DFT results

With HSE06 hybrid DFT, we obtain for Mn3(PO4)2 [P21/c] a calculated band gap of 4.62 eV. With HSE06 hybrid DFT, we obtain for C17H14O3 [Cmc21] a calculated band gap of 3.66 eV. Calculations on monoclinic Rb3InS3 [C2/m] with HSE06 hybrid DFT yield a calculated band gap of 3.41 eV. With HSE06 hybrid DFT, we obtain for rhombohedral Ag6TiCl12 [R-3] a calculated band gap of 0.00 eV. Calculations on orthorhombic Sr5Ca2Sn3N2 [Cmmm] with r2SCAN meta-GGA yield a calculated band gap of 0.00 eV. Calculations on orthorhombic MnOF [Imma] with HSE06 hybrid DFT yield a calculated band gap of 3.26 eV. Calculations on Na3Dy2AcTe6 [C2/m] with HSE06 hybrid DFT (remark: 4f levels left out) yield a calculated band gap of 2.01 eV. Calculations on monoclinic Rb2HoPuTe4 [P2/m] with r2SCAN+rVV10 (remark: 4f levels left out) yield a calculated band gap of 0.80 eV. Calculations on rhombohedral Na2BaMnI6 [R3] with HSE06 hybrid DFT yield a calculated band gap of 4.38 eV. Calculations on monoclinic Ba2GeS4 [P2_1/m] with HSE06 hybrid DFT yield a calculated band gap of 3.49 eV. Calculations on Li5AtCl4 [P3m1] with HSE06 hybrid DFT yield a calculated band gap of 3.21 eV. Calculations on rhombohedral Sb2TeCl [R-3m] with HSE06 hybrid DFT yield a calculated band gap of 0.15 eV. With r2SCAN meta-GGA, we obtain for tetragonal CaRhIrAl2 [P4/nmm] a calculated band gap of 0.00 eV. With r2SCAN+rVV10, we obtain for orthorhombic RbAuUSeS2 [Cmcm] a calculated band gap of 0.58 eV. With r2SCAN meta-GGA, we obtain for monoclinic Ag3IrF6 [P2_1/c] a calculated band gap of 0.56 eV. Calculations on orthorhombic Ba2Sr3Pd [Immm] with r2SCAN meta-GGA yield a calculated band gap of 0.00 eV. With HSE06 hybrid DFT, we obtain for triclinic C16H26B2N2O8 [P1] a calculated band gap of 5.21 eV. Calculations on Sb3As [Pmm2] with HSE06 hybrid DFT yield a calculated band gap of 0.00 eV. Calculations on monoclinic Ba4PtSn [C2/c] with r2SCAN meta-GGA yield a calculated band gap of 0.00 eV. With r2SCAN meta-GGA, we obtain for monoclinic Pb2OsO6 [P2_1/c] a calculated band gap of 0.00 eV. With HSE06 hybrid DFT, we obtain for Li4NiNbO6 [C2] a calculated band gap of 2.22 eV. With r2SCAN meta-GGA, we obtain for hexagonal YPd2Al [P6_3/mmc] a calculated band gap of 0.00 eV. With HSE06 hybrid DFT, we obtain for monoclinic Rb2SiS3 [C2/m] a calculated band gap of 3.91 eV. With HSE06 hybrid DFT, we obtain for trigonal K3Li2HgF9 [P-3m1] a calculated band gap of 1.20 eV.